When the etch step *Zr + *OH + HF(g) → *Zr-F + H2O(g) (HF turning OH into H2O; once the site has reacted with 1 HF) on clean m-ZrO2(001) (1.07 nm^2 surface supercell) is calculated with ωB97M-V//r2SCAN+rVV10 (remark: not checked against measurements; a barrierless path may exist; a better way to the gas may need less; a lower path may exist; the surface is metastable, as it has a lower form), the overall barrier height with desorption, max(E_j − E_i) for state j after state i is 1.81 eV. We ran r2SCAN+rVV10 on the etch step (*Ge)GeCl3 + *Ge-Cl → *Ge-*Ge + GeCl4(g), where the two that stay were already bonded before the step (GeCl4 leaving, with a neighbour's Cl; once the site has reacted with 2 Cl2) on Cl-terminated Ge(100)-(2×1), one Cl per dimer atom (1.28 nm^2 surface supercell) (remark: this method missed its lab check on barriers; includes a rearrangement after desorption; includes the strain of a crowded layer) and found that its overall barrier height with desorption, max(E_j − E_i) for state j after state i is 0.43 eV.